First-principles data

Task: estimate the r2SCAN result for RaCoCm2S5 (#140).
Answer: effective hole mass parallel to the ab plane 0.72 m0 and hole effective mass along [001] 1.3 m0

Task: estimate the r2SCAN result for Pb4TiO6 (Cc).
Answer: hole mass along an axis tilted 5° from [101] 1.5 m0, mh* (∥ b) 3.4 m0 and hole mass along an axis tilted 17° from [10−1] 5.3 m0

Task: estimate the r2SCAN+U result for trinickel tellurate (#14).
Answer: mh* (∥ b) 2.2 m0, m* of holes at 17° from the normal to (100) 3.5 m0 and hole effective mass at 17 degrees from the crystallographic c direction 11 m0

Task: estimate the r2SCAN+rVV10 result for BaAu2GeSe2S2 (#5).
Answer: hole effective mass at 2 degrees from the crystallographic c direction 0.29 m0, m* of holes at 2° from the normal to (100) 0.47 m0 and mh* (∥ b) 1.7 m0

Task: estimate the r2SCAN+rVV10 result for TlPbAsF6 (#143).
Answer: effective hole mass parallel to the ab plane 6.9 m0 and hole effective mass along [001] 3.0 m0

Q: What does r2SCAN give for silver titanyl phosphate (#15)?
A: The hole effective mass at 9 degrees from the crystallographic c direction is 4.5 m0, the m* of holes at 9° from the normal to (100) is 7.4 m0 and the mh* (∥ b) is 19 m0.

Task: estimate the r2SCAN+U+rVV10 result for K2MoBr4Cl2 (#12).
Answer: m* of holes at 10° from the normal to (100) 1.7 m0, hole effective mass at 10 degrees from the crystallographic c direction 3.9 m0 and mh* (∥ b) 4.0 m0

Task: estimate the r2SCAN+rVV10 result for K4H3Cl (#65).
Answer: mh* (∥ b) 2.7 m0, hole effective mass along [001] 2.9 m0 and mh* along a 3.6 m0

Task: estimate the r2SCAN+rVV10 result for K2HgZn2Se4 (C2/m).
Answer: mh* (∥ b) 0.39 m0, hole effective mass along [001] 0.79 m0 and hole effective mass along a* 14 m0

Task: estimate the r2SCAN result for Na2Np2HfS6 (C2/m).
Answer: mh* (∥ b) 0.71 m0 and mh* along a 0.72 m0

Q: What does r2SCAN+rVV10 give for Ba2UNpS6 (#14)?
A: The valence-band hole effective mass at an angle of 8° to the reciprocal axis c* is 2.6 m0, the valence-band hole effective mass at an angle of 8° to a is 4.0 m0 and the mh* (∥ b) is 8.4 m0.

Task: estimate the r2SCAN result for green phase BaDy2CuO5.
Answer: mh* along a 9.8 m0, mh* (∥ b) 16 m0 and hole effective mass along [001] 35 m0

Q: What does r2SCAN+rVV10 give for Tl3ScU2Se6 (C2/m)?
A: The mh* (∥ b) is 8.5 m0, the m* of holes at 7° from the normal to (100) is 12 m0 and the hole effective mass at 7 degrees from the crystallographic c direction is 37 m0.

Q: What does r2SCAN+U+rVV10 give for KAgFe2Br8 (P-3)?
A: The effective hole mass parallel to the ab plane is 6.2 m0 and the hole effective mass along [001] is 3.5 m0.

Q: What does r2SCAN+rVV10 give for C35H33NO4S (#1)?
A: The valence-band hole effective mass at an angle of 15° to a is 4.8 m0, the hole mass along an axis tilted 12° from [01−1] is 13 m0 and the hole mass along an axis tilted 6° from [111] is 23 m0.

Q: What does r2SCAN+U give for Rb2CoPdO4 (#38)?
A: The mh* along a is 2.3 m0.